Simulation summary

amorphous In-Zn oxide (In:Zn = 1:3), Zn atom (neighbours O at 1.91 and 1.94 Å; H at 1.67 and 1.70 Å; nearest metal Zn at 2.79 Å; 1.67 Å from the defect) at an O vacancy holding two H (charge +1; as two H on metals; the missing O was bonded to 4 Zn; nearest metals Zn at 1.7 Å, Zn at 2.0 Å, Zn at 2.5 Å, Zn at 3.2 Å and Zn at 3.5 Å) | LAK on r2SCAN geometries (remark: a learned potential made the glass; the structure isn't a minimum in HSE06; this form is never the stable one in HSE06) | atomic s spin population ρ_s in the PAW sphere 0.000 electrons | p spin population ρ_p inside the atom's PAW sphere 0.026 electrons | d component of the site-projected spin magnetisation (PAW sphere) 0.030 electrons
addition reaction WO2Cl2 + CH4 → W(CH3O)(OH)Cl2 in the gas phase | PW6B95-D3(BJ)//ωB97X-D3(BJ) (remark: not checked against measurements; strong spin-orbit coupling is left out) | ΔH of reaction at 298 K 201.9 kJ/mol
CH2NH2* on Al/Co-terminated CoAl(110) | rev-vdW-DF2 (remark: this method missed its lab check) | formation energy relative to CH4(g), NH3(g) and H2(g) 0.46 eV
the reaction C2H4* → 2 CH2* on Rh(111) | r2SCAN+rVV10//rev-vdW-DF2 (remark: the same calculation in rev-vdW-DF2 missed its lab check; the slab's lower magnetic state isn't used) | forward barrier E_a,fwd, referenced to the adsorbed reactant 1.25 eV | transition-state energy referenced to the vapour-phase reactant -0.24 eV
the gas-phase dissociation ReBr3⁻ → ReBr2⁻ + Br | ωB97M-V//ωB97X-D3(BJ) (remark: not checked against measurements) | energy of dissociation at 0 K 2.87 eV
pseudomorphic Pt film on Os(0001) | r2SCAN+rVV10 | lattice misfit of the film to the substrate, relative to the film's own fcc (111) (positive = film under tensile strain) -1.6 %
monoclinic HfO2 [P2_1/c], Ag substituting for Hf, most favourable atomic arrangement for each defect charge | HSE06 hybrid DFT (remark: not checked against measurements) | double acceptor level (-/2-) above E_v 2.09 eV | rate of change with pressure of E_T − E_V for the (-1/-2) level 22 meV/GPa | d[E_C − ε(-1/-2)]/dP -22 meV/GPa
isolated slab with 6 metal-atom layers built from bulk P42/nmc Hf0.5Zr0.5O2 in the (110) orientation, indexing cell 3.6 × 3.6 × 5.2 Å, alternate-plane Hf/Zr order, adsorbate per face: 1 O as peroxide per 26 Å² | LDA on r2SCAN+rVV10 geometries (remark: not checked against measurements) | relative energy of the parent bulk polymorph, referenced to bulk monoclinic P21/c 84.7 meV per cation
the gas-phase dissociation WCl3Br⁺ → WCl3⁺ + Br | ωB97M-V//ωB97X-D3(BJ) (remark: not checked against measurements; a ground state's spin is unsure) | energy of dissociation at 0 K 3.23 eV
Si, F in an interstitial position neighboring a substitutional Te atom, charge +1, atom: F with 1 Si at 1.71 Å, part of the defect | r2SCAN ΔSCF (remark: such values missed their lab check, which had only other elements; one k-point can split like atoms by about 0.3 eV) | F 1s binding energy minus that of interstitial fluorine in charge state +1 -2.82 eV | F 1s initial-state CLS vs. F_i (q = +1) -2.42 eV | final-state contribution to the F 1s core-level shift relative to interstitial F in charge state +1 -0.40 eV
free pair of neutral boron and yttrium atoms, lowest electronic state found, relative to the separated-atom limit | scalar-relativistic r2SCAN (remark: not checked against measurements) | pair interaction energy at an interatomic distance of 0.125 Å 9165.8 eV | pair interaction energy at an interatomic distance of 0.15 Å 6615.2 eV | pair interaction energy at an interatomic distance of 0.2 Å 3838.5 eV | pair interaction energy at an interatomic distance of 0.25 Å 2486.0 eV | pair interaction energy at an interatomic distance of 0.3 Å 1702.7 eV | pair interaction energy at an interatomic distance of 0.35 Å 1183.5 eV
interstitial H near the interfaces of the HfO2/SiO2 stack on Si(001), depth 0.7 Å in Si at interface 1 (top (001) Si face against SiO2), bonded to 2 Si in charge state +1 and to 1 Si in charge state -1 | HISS (remark: one site in one model; the same calculation in HSE06 missed its lab check) | effective electron correlation energy, U_eff, of the defect in charge state 0 0.06 eV
an O vacancy near the interface of SiO2 on Si(001), 3.1 Å into the amorphous SiO2 from interface 2, at a site bonded to 2 Si, Fermi level at the VBM of Si, against O2 molecules | HSE06 hybrid DFT (remark: one site in one model; the defect moves or rebonds away from this site; not checked against measurements) | ΔH_f (q = -1) 8.33 eV | ΔH_f (q = -2) 10.63 eV
tetragonal Ru2Al3 [I4/mmm], randomly placed Ru vacancies, concentration 30% on the ruthenium sublattice, 12.0 per 100 sites overall, frozen ions, orientationally averaged | PBEsol + Kubo-Greenwood (remark: not checked against measurements) | residual (zero-temperature) resistivity 160 uOhm cm | concentration-normalised residual resistivity of the defects 13 μΩ cm per % of sites
amorphous In-Ga-Zn oxide (In:Ga:Zn = 2:1:1), In atom (with a share of the trapped electrons; neighbours O at 2.09, 2.13, 2.18 and 2.41 Å; nearest metal In at 2.86 Å; 1.47 Å from the defect) at an O vacancy (charge 0; the missing O was bonded to 3 In and 1 Ga; nearest metals In at 1.5 Å, In at 1.9 Å, Ga at 2.4 Å, In at 2.8 Å and Zn at 3.2 Å) | HSE06 on r2SCAN geometries (remark: such values missed their lab check, which had only other elements; a learned potential made the glass; includes a lasting rearrangement of the glass) | C_Q (e²qQ/h) of ¹¹⁵In 266 MHz | η (EFG) 0.04
an isolated pair of neutral Te atoms, lowest electronic state found | scalar-relativistic r2SCAN | highest occupied molecular orbital energy at a separation of 1.4 Å -3.87 eV | highest occupied molecular orbital energy at a separation of 1.5 Å -4.01 eV | highest occupied molecular orbital energy at a separation of 1.6 Å -4.15 eV | highest occupied molecular orbital energy at a separation of 1.8 Å -4.44 eV | highest occupied molecular orbital energy at a separation of 2 Å -4.77 eV | highest occupied molecular orbital energy at a separation of 2.2 Å -5.11 eV